First-principles data

Q: What does HSE06@PBE give for the (100) surface of Ge2Si3 [C2/m] (17.1 Å film, hydrogen-capped)?
A: The calculated band gap is 1.45 eV.

Task: estimate the DFT-PBEsol result for GeHfO4 [P6_3mc].
Answer: cell length a 5.987 Å and c 9.763 Å

Q: What does DFT-PBE give for the (010) surface of Mg3ZnIn2 [P-62m] (5.0 Å thick layer)?
A: The calculated band gap is 0.00 eV.

Q: What does DFT-PBEsol give for the (111) surface of simple cubic Ge [Pm-3m] (4.6 Å film)?
A: The mean nearest-neighbour distance is 2.549 Å, the slab thickness d between the centres of the outermost atoms is 2.646 Å and the minimum atomic pair distance r_min is 2.549 Å.

Q: What does DFT-PBEsol give for the (11-20) surface of CuGaSTe [R3m] (7.9 Å thick layer)?
A: The IP is 4.85 eV.

Task: estimate the MACE-MPA-0 (machine-learned potential) result for Al4TaNb3O16 [Immm].
Answer: bulk modulus 198 GPa

Q: What does DFT (LDA) give for a (11-20)-oriented film of In2SbBi (~7 Å slab cut parallel to the {110} planes of the cubic parent structure)?
A: The calculated band gap is 0.18 eV.

Task: estimate the DFT-PBE result for the (001) surface of W2MoSi6 [C222] (13.3 Å thick layer).
Answer: mean nearest-neighbour distance 2.511 Å, slab thickness d between the centres of the outermost atoms 11.18 Å and minimum atomic pair distance r_min 2.443 Å

Q: What does DFT-PBE give for the (110) surface of CuAlTe2 [I-42d] (8.5 Å thick layer)?
A: The IP is 4.75 eV.

Task: estimate the HSE06@PBE result for the (100) surface of GeSnO4 [Cmmm] (13.1 Å thick layer).
Answer: IP 9.33 eV

Q: What does rev-vdW-DF2 give for Te8I [C2] (distant dopant pair) (remark: doubtful: the cells may differ in a second way, such as a distortion that only some of them made, so their differences needn't come from the stated change)?
A: The energy change ΔE on forming the pair from isolated defects is -0.197 eV.

Task: estimate the DFT-PBEsol result for Zr2Mo3WN6 [Cm].
Answer: average volume per atom 10.6 Å³/atom

Q: What does GFN1-xTB (tight binding) give for CSi3 [R-3m]?
A: The DOS within ~0.4 eV of E_F is 0.136 states/eV per atom.

Task: estimate the DFT-PBEsol result for the neutral B interstitial (B_i) in Pd [I4/mmm] (+1% biaxial (001) strain, 27-atom supercell, elemental reference states).
Answer: defect formation energy -1.08 eV

Q: What does DFT-PBEsol give for Cd5ZnP2As2 [Cmmm]?
A: The cell length a is 8.256 Å, the b-axis length is 8.328 Å, the c is 6.730 Å, the ρ is 6.024 g/cm3, the mean nearest-neighbour distance is 2.516 Å and the average distance from As to its 6 nearest neighbors is 2.773 Å.

Q: What does DFT-PBEsol give for GeC2O6 [C222]?
A: The highest zone-center phonon frequency of the computed cell is 1190 cm⁻¹ and the hole effective mass m_h* harmonically averaged over directions is 1.990 m0.

Task: estimate the PET-OMat-S (machine-learned potential) result for Li4Mg3Bi [Im-3m].
Answer: Θ_D (elastic) 283.7 K

Q: What does SevenNet-0 (machine-learned potential) give for HfZrSe2Te2 [P2/m] (remark: doubtful: it includes the strain energy of another functional's geometry)?
A: The ΔE_f is -1.07 eV/atom.

Q: What does PBE0 give for the (010) surface of ZrTi3O8 [Cmmm] (10.0 Å thick layer)?
A: The EA is 4.82 eV.

Q: What does r2SCAN+D3(BJ)-ATM give for a (0001)-oriented film of Gd2O3 (thickness: approx. 12 Å)?
A: The magnetic moment per atom is 2.80 μ_B/atom.

Q: What does rev-vdW-DF2 give for a neutral Te-on-Nb antisite defect (Te_Nb) in NbWTe4 [P-6m2] (24 atoms/cell)?
A: The avg. 1NN radial relaxation around the defect (+ outward, − inward) is 0.274 Å and the largest atomic shift in the host crystal is 0.613 Å.

Task: estimate the DFT (LDA) result for the (11-20) surface of MgZnO2 [R3m] (4.9 Å thick layer).
Answer: EA 3.87 eV

Q: What does PET-MAD-S 1.6 (machine-learned potential) give for HfTi2ZrO8 [Amm2]?
A: The average volume per atom is 10.6 Å³/atom.

Q: What does PET-MAD-S 1.6 (machine-learned potential) give for Ga substituting for Si (Ga_Si) in Co2ZrSi2 [I4/mmm] (substituted fraction x = 1/10)?
A: The substitution energy is 1.10 eV.